| Compound | Case | Theory | Remark | C_Q(¹⁷O) [MHz] |
|---|---|---|---|---|
| am-InGaZnO4 | O atom (bonded to 2 In and 1 Ga; 2.83 Å from the defect) at an O vacancy holding one H (charge -1; as H on metal; the missing O was bonded to 3 In and 1 Zn; nearest metals Zn at 1.6 Å, In at 1.9 Å, In at 2.4 Å, In at 2.4 Å and Ga at 3.5 Å) | LAK on r²SCAN geometries | such values missed their lab check; a learned potential made the glass; metals trap two of the electrons, and in HSE06 such forms are almost never as stable as charge +1 | 5.12 |